First-principles data

## Hf2RuAl3 in R-3m, No. 166
DFT-r2SCAN results
average Bader charge of Hf: 1.20 e
average Bader charge of Ru: -3.95 e
average Bader charge of Al: 0.51 e